Simulation summary

According to a learned potential, on slabs that it relaxed and DFT didn't, Ca₃PbTi₄O₁₂ (space group No. 6) (face: (1 0 -1)) has an area-weighted surface energy of the Wulff shape (MLIP-relaxed slabs, no DFT relaxation) of 1.32 J/m^2, an area fraction of the dominant facet family in the Wulff shape (MLIP-relaxed slabs, no DFT relaxation) of 17 %, a Wulff shape flatness (MLIP-relaxed slabs, no DFT relaxation) of 1.04, a Wulff shape elongation (MLIP-relaxed slabs, no DFT relaxation) of 1.12, an ECS sphericity from MLFF-relaxed slabs without DFT relaxation of 0.93 and an A_{10−1}/A_total in the Wulff construction (slabs relaxed by MLIP, not by DFT) of 0.00 %. At the a learned potential, on slabs that it relaxed and DFT didn't level, Li₄Ce₃Ge₄ (space group No. 71) shows an area-weighted surface energy of the Wulff shape (MLIP-relaxed slabs, no DFT relaxation) of 1.179 J/m^2, an area fraction of the dominant facet family in the Wulff shape (MLIP-relaxed slabs, no DFT relaxation) of 27 %, a Wulff shape flatness (MLIP-relaxed slabs, no DFT relaxation) of 1, a Wulff shape elongation (MLIP-relaxed slabs, no DFT relaxation) of 1.05 and an ECS sphericity from MLFF-relaxed slabs without DFT relaxation of 0.97. At the a learned potential, on slabs that it relaxed and DFT didn't level, InGa3O6 (space group Cm) shows an area-weighted surface energy of the Wulff shape (MLIP-relaxed slabs, no DFT relaxation) of 1.15 J/m^2, an area fraction of the dominant facet family in the Wulff shape (MLIP-relaxed slabs, no DFT relaxation) of 45 %, a Wulff shape flatness (MLIP-relaxed slabs, no DFT relaxation) of 1.69, a Wulff shape elongation (MLIP-relaxed slabs, no DFT relaxation) of 1.16 and an ECS sphericity from MLFF-relaxed slabs without DFT relaxation of 0.83. According to a learned potential, on slabs that it relaxed and DFT didn't, Sc3InO6 (space group R-3) has an area-weighted surface energy of the Wulff shape (MLIP-relaxed slabs, no DFT relaxation) of 1.55 J/m^2, an area fraction of the dominant facet family in the Wulff shape (MLIP-relaxed slabs, no DFT relaxation) of 35 %, a Wulff shape flatness (MLIP-relaxed slabs, no DFT relaxation) of 1.06, a Wulff shape elongation (MLIP-relaxed slabs, no DFT relaxation) of 1 and an ECS sphericity from MLFF-relaxed slabs without DFT relaxation of 0.925.